{"compound": "orthorhombic Pt5RuSc6", "space_group": "Cmmm, orthorhombic", "method": "r2SCAN", "DOS at the Fermi level (SOC included) [per eV per atom]": 0.56, "E_coh (SOC) [eV/atom]": 5.84}
{"compound": "trigonal Au2AcNaP2", "space_group": "P-3m1, trigonal", "method": "r2SCAN", "DOS at the Fermi level (SOC included) [per eV per atom]": 0.08}